Calculated properties

With rev-vdW-DF2, we obtain for the reaction Ru(dmbd)* + O* → Ru(CH3C(CH2)C(CH2)CH2)* + OH* on Ru(10-15) (dmbd: 2,3-dimethylbutadiene) (remark: this method missed its lab check) an activation barrier from the separately adsorbed reactants of 1.42 eV.